Simulation summary

1. aqueous reaction H5FO9Si6 (SMILES F[Si]12O[SiH]3O[SiH]4O[SiH](O3)O[SiH](O[SiH](O4)O1)O2) + H3PO4 → H8FO13PSi6 (SMILES O=P(O)(O)O[Si]1(F)O[SiH]2O[SiH]3O[SiH](O)O[SiH](O3)O[SiH](O2)O1), undissociated molecules at 1 mol/L in pure water, no explicit solvent: ωB97M-V/SMD//B3LYP-D4 (remark: checked against only a few measurements) ΔG at 25 °C 25.9 kJ mol⁻¹, reaction electronic energy -27.4 kJ mol⁻¹
2. the aqueous reaction H3PO4 + Si(OH)3(OSi(OSiH3)3) → Si(OH)3(OP(O)(OH)2) + Si(OH)(OSiH3)3, undissociated molecules at 1 mol/L in pure water, no explicit solvent: ωB97M-V/SMD//B3LYP-D4 (remark: checked against only a few measurements) ΔG at 25 °C 12.0 kJ mol⁻¹, reaction electronic energy 18.5 kJ mol⁻¹
3. the aqueous reaction H2O + GeH2F(SiH3) → GeH2F(OH) + SiH4, undissociated molecules at 1 mol/L in pure water, no explicit solvent: ωB97M-V/SMD//B3LYP-D4 (remark: checked against only a few measurements) ΔG at 25 °C -36.2 kJ mol⁻¹, reaction electronic energy -20.6 kJ mol⁻¹
4. the aqueous reaction H3PO4 + Si(OH)3(OSiF(OH)2) → Si(OH)3(OP(O)(OH)2) + SiF(OH)3, undissociated molecules at 1 mol/L in pure water, no explicit solvent: r²SCAN-D4/SMD//B3LYP-D4 (remark: checked against only a few measurements) ΔG at 25 °C 9.9 kJ mol⁻¹
5. aqueous HCl + TiF3(OSi(OH)3) reaction that gives Si(OH)4 + TiF3Cl, undissociated molecules at 1 mol/L in pure water, no explicit solvent: PBE0-D3(BJ)/SMD//B3LYP-D4 (remark: checked against only a few measurements) ΔG at 25 °C -2.5 kJ mol⁻¹
6. process HF + Ge(GeH3)3(OGeH3) → GeF(GeH3)2(OGeH3) + GeH4 in the aqueous phase, undissociated molecules at 1 mol/L in pure water, no explicit solvent: ωB97M-V/C-PCM//B3LYP-D4 (remark: checked against only a few measurements) ΔG at 25 °C -44.9 kJ mol⁻¹
7. the aqueous reaction H2O2 + SiCl(OH)2(NHSiH3) → SiH3(NH2) + SiCl(OH)2(OOH), undissociated molecules at 1 mol/L in pure water, no explicit solvent: r²SCAN-D4/SMD//B3LYP-D4 (remark: checked against only a few measurements) ΔG at 25 °C -10.8 kJ mol⁻¹
8. process NH2OH + SiH(GeH3)3 → SiH(GeH3)2(ONH2) + GeH4 in the aqueous phase, undissociated molecules at 1 mol/L in pure water, no explicit solvent: ωB97M-V/C-PCM//B3LYP-D4 (remark: checked against only a few measurements) ΔG at 25 °C -44.0 kJ mol⁻¹
9. the aqueous reaction HF + Ga(NH2)2(NH3)(NHGa(NH2)2(NH3)) → GaF(NH2)2(NH3) + Ga(NH2)3(NH3), undissociated molecules at 1 mol/L in pure water, no explicit solvent: PBE0-D3(BJ)/SMD//B3LYP-D4 (remark: checked against only a few measurements; the continuum hydrates HF too weakly) ΔG at 25 °C -66.3 kJ mol⁻¹
10. process HCl + Zn(OH)(SH)(H2O)2 → H2S + ZnCl(OH)(H2O)2 in the aqueous phase, undissociated molecules at 1 mol/L in pure water, no explicit solvent: ωB97M-V/SMD//B3LYP-D4 (remark: checked against only a few measurements) ΔG at 25 °C -57.0 kJ mol⁻¹, reaction electronic energy -55.9 kJ mol⁻¹
11. process H2O + Si(OH)3(PH2) → Si(OH)4 + PH3 in the aqueous phase, undissociated molecules at 1 mol/L in pure water, no explicit solvent: PBE0-D3(BJ)/SMD//B3LYP-D4 (remark: checked against only a few measurements) ΔG at 25 °C -83.3 kJ mol⁻¹
12. reaction H3PO4 + Hf(OH)(OSiH3)3 → P(O)(OH)2(OHf(OH)(OSiH3)2) + SiH3(OH) in aqueous solution, undissociated molecules at 1 mol/L in pure water, no explicit solvent: PBE0-D3(BJ)/SMD//B3LYP-D4 (remark: checked against only a few measurements) ΔG at 25 °C -5.9 kJ mol⁻¹
13. process HF + Si(OH)3(SiF3) → SiHF3 + SiF(OH)3 in the aqueous phase, undissociated molecules at 1 mol/L in pure water, no explicit solvent: ωB97M-V/SMD//B3LYP-D4 (remark: checked against only a few measurements; the continuum hydrates HF too weakly) ΔG at 25 °C -172.8 kJ mol⁻¹, reaction electronic energy -162.4 kJ mol⁻¹
14. process S(O)2(OH)(OOH) + SiH(OH)2(GeH3) → H2SO4 + SiH(OH)2(OGeH3) in the aqueous phase, undissociated molecules at 1 mol/L in pure water, no explicit solvent: ωB97M-V/SMD//B3LYP-D4 (remark: checked against only a few measurements) ΔG at 25 °C -497.0 kJ mol⁻¹, reaction electronic energy -500.3 kJ mol⁻¹
15. process H2O + SiF(OH)(GeH3)2 → SiF(OH)2(GeH3) + GeH4 in the aqueous phase, undissociated molecules at 1 mol/L in pure water, no explicit solvent: r²SCAN-D4/SMD//B3LYP-D4 (remark: checked against only a few measurements) ΔG at 25 °C -110.6 kJ mol⁻¹
16. process HF + GeF2(OH)(GeH3) → GeH4 + GeF3(OH) in the aqueous phase, undissociated molecules at 1 mol/L in pure water, no explicit solvent: DLPNO-CCSD(T)/CBS//B3LYP-D4 plus ωB97M-V/SMD solvation (remark: checked against only a few measurements; the continuum hydrates HF too weakly) ΔG at 25 °C 13.0 kJ mol⁻¹
17. process CH3C(O)OOH + SiF3(AsH2) → CH3COOH + SiF3(OAsH2) in the aqueous phase, undissociated molecules at 1 mol/L in pure water, no explicit solvent: PBE0-D3(BJ)/SMD//B3LYP-D4 (remark: checked against only a few measurements) ΔG at 25 °C -372.1 kJ mol⁻¹
18. aqueous reaction H2O2 + H16GeO2Si9 (SMILES [OH][Ge]1([OH])[SiH]2[SiH2][SiH]3[SiH2][SiH]([SiH2]2)[SiH2][SiH]1[SiH2]3) → H2O + H16GeO3Si9 (SMILES [OH][Ge]1([OH])[O][SiH]2[SiH2][SiH]3[SiH2][SiH]([SiH2]2)[SiH2][SiH]1[SiH2]3), undissociated molecules at 1 mol/L in pure water, no explicit solvent: LC-ωPBE-D3(BJ)/SMD//B3LYP-D4 (remark: checked against only a few measurements) ΔG at 25 °C -424.7 kJ mol⁻¹
19. the aqueous reaction S(O)2(OH)(OOH) + H16Si10 (SMILES [SiH2]1[SiH]2[SiH2][SiH]3[SiH2][SiH]1[SiH2][SiH]([SiH2]2)[SiH2]3) → H2SO4 + H16OSi10 (SMILES O[SiH]1[SiH]2[SiH2][SiH]3[SiH2][SiH]([SiH2]2)[SiH2][SiH]1[SiH2]3), undissociated molecules at 1 mol/L in pure water, no explicit solvent: ωB97M-V/C-PCM//B3LYP-D4 (remark: checked against only a few measurements) ΔG at 25 °C -420.4 kJ mol⁻¹
20. reaction H3PO4 + Sn(OH)3(OSnF3) → SnF3(OP(O)(OH)2) + Sn(OH)4 in aqueous solution, undissociated molecules at 1 mol/L in pure water, no explicit solvent: ωB97M-V/SMD//B3LYP-D4 (remark: checked against only a few measurements) ΔG at 25 °C 10.0 kJ mol⁻¹, reaction electronic energy 15.4 kJ mol⁻¹
21. process HCl + Ge(OH)(GeH3)2(OGeH3) → GeH3(OH) + GeCl(OH)(GeH3)2 in the aqueous phase, undissociated molecules at 1 mol/L in pure water, no explicit solvent: ωB97M-V/C-PCM//B3LYP-D4 (remark: checked against only a few measurements) ΔG at 25 °C -45.6 kJ mol⁻¹
22. reaction of H3PO4 with Si(OH)3(OGa(OH)2(H2O)) in aqueous solution to form P(O)(OH)2(OGa(OH)2(H2O)) and Si(OH)4, undissociated molecules at 1 mol/L in pure water, no explicit solvent: ωB97M-V/SMD//B3LYP-D4 (remark: checked against only a few measurements) ΔG at 25 °C -25.1 kJ mol⁻¹, reaction electronic energy -24.5 kJ mol⁻¹
23. process S(O)2(OH)(OOH) + SiH(SiH3)2(OSiH3) → H2SO4 + Si(OH)(SiH3)2(OSiH3) in the aqueous phase, undissociated molecules at 1 mol/L in pure water, no explicit solvent: DLPNO-CCSD(T)/CBS//B3LYP-D4 plus ωB97M-V/SMD solvation (remark: checked against only a few measurements) ΔG at 25 °C -461.6 kJ mol⁻¹
24. process CH3C(O)OOH + Si(OH)3(SiH2CH3) → CH3COOH + Si(OH)3(OSiH2CH3) in the aqueous phase, undissociated molecules at 1 mol/L in pure water, no explicit solvent: ωB97M-V/C-PCM//B3LYP-D4 (remark: checked against only a few measurements) ΔG at 25 °C -562.5 kJ mol⁻¹
25. reaction Si(NH2)3(OSiF3) + H3PO4 → Si(OH)(NH2)3 + SiF3(OP(O)(OH)2) in water, undissociated molecules at 1 mol/L in pure water, no explicit solvent: DLPNO-CCSD(T)/CBS//B3LYP-D4 plus ωB97M-V/SMD solvation (remark: checked against only a few measurements) ΔG at 25 °C 33.1 kJ mol⁻¹
26. process H2O2 + ZrF3(NH2) → NH3 + ZrF3(OOH) in the aqueous phase, undissociated molecules at 1 mol/L in pure water, no explicit solvent: ωB97M-V/C-PCM//B3LYP-D4 (remark: checked against only a few measurements) ΔG at 25 °C -73.3 kJ mol⁻¹
27. process SiHF3 + HOCl → HCl + SiF3(OH) in the aqueous phase, undissociated molecules at 1 mol/L in pure water, no explicit solvent: r²SCAN-D4/SMD//B3LYP-D4 (remark: checked against only a few measurements) ΔG at 25 °C -360.6 kJ mol⁻¹
28. process H2O2 + Si(OH)2(OSiH3)2 → H2O + Si(OH)(OOH)(OSiH3)2 in the aqueous phase, undissociated molecules at 1 mol/L in pure water, no explicit solvent: ωB97M-V/C-PCM//B3LYP-D4 (remark: checked against only a few measurements) ΔG at 25 °C 24.3 kJ mol⁻¹
29. process H3PO4 + Si(OH)3(OGeF3) → P(O)(OH)2(OGeF3) + Si(OH)4 in the aqueous phase, undissociated molecules at 1 mol/L in pure water, no explicit solvent: DLPNO-CCSD(T)/CBS//B3LYP-D4 plus ωB97M-V/SMD solvation (remark: checked against only a few measurements) ΔG at 25 °C 17.2 kJ mol⁻¹
30. aqueous reaction H4F2N2Si2 (SMILES F[Si]1(F)N[SiH2]N1) + H2O → SiF2(OH)(NHSiH2NH2), undissociated molecules at 1 mol/L in pure water, no explicit solvent: ωB97M-V/C-PCM//B3LYP-D4 (remark: checked against only a few measurements) ΔG at 25 °C -100.3 kJ mol⁻¹
31. process HF + AlCl2(PH2)(H2O) → PH3 + AlFCl2(H2O) in the aqueous phase, undissociated molecules at 1 mol/L in pure water, no explicit solvent: LC-ωPBE-D3(BJ)/SMD//B3LYP-D4 (remark: checked against only a few measurements; the continuum hydrates HF too weakly) ΔG at 25 °C -132.8 kJ mol⁻¹
32. reaction H3PO4 + Zr(OH)(OSiH3)3 → Zr(OH)(OSiH3)2(OP(O)(OH)2) + SiH3(OH) in aqueous solution, undissociated molecules at 1 mol/L in pure water, no explicit solvent: r²SCAN-D4/SMD//B3LYP-D4 (remark: checked against only a few measurements) ΔG at 25 °C -0.1 kJ mol⁻¹